LAK on r2SCAN geometries run on low-density amorphous InGaZnO₄ (5.53 g/cm³), O atom (bonded to 1 In and 2 Ga; 3.63 Å from the defect) at interstitial H (charge -1; as a hydroxyl; nearest metals In at 2.6 Å, Ga at 2.6 Å, Ga at 3.1 Å, In at 3.3 Å and Ga at 3.4 Å) (remark: such values missed their lab check; a learned potential made the glass; metals trap two of the electrons, and in HSE06 such forms are almost never as stable as charge +1) finished: ¹⁷O C_Q = 4.65 MHz